Calculated properties

At the BLYP level, tetragonal cobalt diantimonide (I4/mcm, no. 140) shows a calculated band gap E_g of 0.00 eV. As measured, CoSb2 (P21/c) has a band gap of 0.17 eV (thermal gap).